First-principles data

* monoclinic U2CeTl2Se6 (C2/m): r2SCAN+rVV10 Tl 6s orbital occupancy per atom 1.9, thallium 6s band centre (filled states only, Fermi level at zero) -5.30 eV, Tl 6p orbital occupancy per atom 0.9, Ce 5d orbital occupancy per atom 1.7, Ce 4f orbital occupancy per atom 1.2, cerium 4f band centre (filled states only, Fermi level at zero) -0.40 eV
* monoclinic Th2CeLi3Te6 (C2/m): r2SCAN+rVV10 Te 5s orbital occupancy per atom 1.7, tellurium 5s band centre (filled states only, Fermi level at zero) -11.85 eV, Te 5p orbital occupancy per atom 4.6, tellurium 5p band centre (filled states only, Fermi level at zero) -3.50 eV
* monoclinic InYCsTe3 (P2_1/m): r2SCAN+rVV10 Cs 5p orbital occupancy per atom 6.0, cesium 5p band centre (filled states only, Fermi level at zero) -8.73 eV, Y 4d orbital occupancy per atom 1.9, In 5s orbital occupancy per atom 1.3, indium 5s band centre (filled states only, Fermi level at zero) -4.98 eV, In 5p orbital occupancy per atom 1.8
* triclinic InIBr2 (P-1): r2SCAN+rVV10 In 5s orbital occupancy per atom 1.0, DOS-weighted average of E − E_VBM over occupied In 5s states -5.63 eV, In 5p orbital occupancy per atom 1.5, I 5p orbital occupancy per atom 5.1, DOS-weighted average of E − E_VBM over occupied I 5p states -1.25 eV, Br 4p orbital occupancy per atom 5.3